amorphous InGaZnO4 of low density (5.53 g/cm³) | HSE06 (remark: a learned potential made the glass) | relative contribution of In orbitals to the bottom conduction state 23 % | relative contribution of Ga orbitals to the bottom conduction state 12 % | relative contribution of Zn orbitals to the bottom conduction state 14 % | relative contribution of O orbitals to the bottom conduction state 51 %